DFT results

With r2SCAN+rVV10, we obtain for the reaction C3H9Si* + H2 → C3H10Si + H* at a full inhibitor layer of chlorotrimethylsilane (bound by SiMe3Cl → SiC3H9* + Cl*; 2.0 per nm²) on pristine Mo(110) (1.54 nm² surface unit cell) (remark: the saddle covers only an earlier part of the step) a dTS(H–Si) of the bond formed in the reaction of 3.57 Å, a transition-state distance of the cleaved H-H bond of 0.77 Å, a Si-Mo interatomic distance at the TS geometry (min. of 3 bonds broken in the reaction) of 2.62 Å, a longest of the 3 scissile Si–Mo bond lengths in the TS geometry of 2.80 Å, a shorter of the two scissile carbon–molybdenum bond distances at the transition state of 2.62 Å and a carbon–molybdenum distance in the transition state for the longer of the two such bonds broken in the reaction of 2.69 Å.
With r2SCAN+rVV10, we obtain for the reaction GeH4(g) + Cl* → H* + GeH3Cl(g) (exchange with a surface group; the two bonds swap partners) at a surface Si atom on Cl-passivated Si(001)-(2×1) with −1.5% biaxial in-plane strain (surface cell area 2.29 nm²) a d(H–Si) at the TS (bond formed) of 1.59 Å, a d(Ge–Cl) at the TS (bond formed) of 2.58 Å, a R(H-Ge) in the transition-state geometry, bond broken of 1.87 Å, a R(Si-Cl) in the transition-state geometry, bond broken of 2.42 Å and a lower-bound estimate of the transition structure's imaginary frequency of 300 1/cm.
Calculations on the reaction SiHCl3 → SiCl3* + H* on dehydrated a-SiO2 (1.4 free OH nm⁻², strained and exposed Si) (1.45 nm² surface unit cell) with r2SCAN+rVV10 (remark: one patch of a glass that a learned potential made; the slab has a lower form) yield a dTS(H–Si) of the bond formed in the reaction of 1.78 Å, a dTS(Si–O) of the bond formed in the reaction of 2.21 Å, a Si–O separation at the saddle point for the bond that breaks of 1.77 Å and a minimum possible magnitude of the transition state's imaginary frequency of 139 1/cm.
Calculations on the reaction SiH3* → SiH2* + H* (decomposition of an adsorbed fragment; the group's H moves to a surface Si atom that is two bonds from its site) at two neighbouring top atoms (Si-SiH3 and bare Si) on otherwise H-terminated 4H-SiC(0001) (surface cell area 0.98 nm²) with r2SCAN+rVV10 yield a d(H–Si) at the TS (bond formed) of 1.76 Å, a R(Si-H) in the transition-state geometry, bond broken of 1.83 Å and a lower-bound estimate of the transition structure's imaginary frequency of 1001 1/cm.